First-principles data

Tricarbonyl(trimethylenemethane)ruthenium adsorbed on a full inhibitor layer of butanethiol (bound by BuSH + OH* → C4H9S* + H2O; 2.7 per nm²) on amorphous TiO2 surface bearing 4.1 OH groups per nm² (in-plane cell area 1.46 nm²) was studied in r²SCAN+rVV10 (remark: one patch of a glass that a learned potential made), where its shortest oxygen–titanium distance, from the molecule to the surface equals 2.97 angstrom, its elevation of the precursor's Ru above the highest non-hydrogen atom of the undisturbed layer equals -1.3 angstrom and its total Bader charge of the adsorbed molecule equals -0.03 e.